Computed values

1. interstitial H in amorphous In-Ga-Zn oxide (In:Ga:Zn = 4:1:1), mean over 6 sites with 2 In + 1 Zn around the hydroxyl's O, Fermi level at the conduction band minimum, against ½H2: hybrid DFT (HSE06) (remark: a learned potential made the glass; not checked against measurements) energy required to form the defect in charge state +1 -0.99 eV
2. SiClN(C(CH3)(NCH3))(CH3) adsorbed on Ru/Si-terminated CsCl-type RuSi(110): RPBE//rev-vdW-DF2 (remark: the same calculation in rev-vdW-DF2 missed its lab check) formation energy with respect to gaseous CH₄, NH₃, SiH₄, HCl and H₂ 3.80 eV
3. F_O in a-InGaZnO₄ (cooling rate 3 K/ps), on the site of the oxygen atom that had bonds of 1.82, 1.91 and 2.07 Å to Ga, Zn and In, EF at the bottom of the conduction band, with respect to ½F₂ and ½O₂: DD-PBE0 (remark: a learned potential made the glass; not checked against measurements; one site in one model) energy required to form the defect in charge state +1 0.24 eV
4. CNH₂ adsorbed at the Ni-terminated (100) face of δ-Ni₂Si, with axes b < a < c: rev-vdW-DF2 (remark: this method missed its lab check) ΔE_form with CH₄, NH₃ and H₂ gases as the energy reference 1.71 eV